r²SCAN run on Y3TaPd12 [P4/mmm] finished: ΔEf = -0.8 eV atom⁻¹
r²SCAN run on Pd15S2 [R-3] finished: ΔEf = -0.1 eV atom⁻¹
r²SCAN run on Al4O2(BO4)(BO3) [Cmc21] finished: ΔEf = -3.0 eV atom⁻¹ [experiment: Al4O2(BO4)(BO3) (orthorhombic): formation enthalpy -4690.7 kJ/mol (298 K)]
r²SCAN run on CoPt3Sn4 [Cmce] finished: ΔEf = -0.4 eV atom⁻¹